DFT results

HSE06 hybrid DFT predicts that the (110) surface of YScN2 [P4/mmm] (7.0 Å film) has a calculated VBM–CBM gap of 1.10 eV.